formula  case  theory  remark  defect concentration n_d that lowers κ_L by 10% at 300 K [cm⁻³]  defect concentration n_d that lowers κ_L by 50% at 300 K [cm⁻³]
4H-carborundum  Hf at the C position, 4H polytype, hexagonal (h) C site, neutral, Hf relaxed off the site, like an interstitial beside a vacancy, averaged over directions  PBEsol (partly with r2SCAN force constants) + T-matrix and Boltzmann transport  the same calculation in r2SCAN missed its lab check; from a small supercell, whose images affect the defect strongly; rough, as it relaxed to another structure than r2SCAN's; that move may be an artifact of one k-point; rough, as its distortion may be an artifact of one k-point  6.6e+17  1.1e+19